DFT results

In3Na5O4 [Pmm2], uniaxial strain ε = -0.5% along [010]
functional: DFT-r2SCAN
lattice parameter a: 3.508 Å
unit cell dimension b: 7.568 Å
c: 8.034 Å
mass density: 4.075 g/cm³
mean nearest-neighbour distance: 2.242 Å
distance from indium to the closest atom in its first coordination shell: 2.138 Å

NaLiBa2As2 [P-62m]
functional: PET-OMat-S (machine-learned potential)
B_0: 30 GPa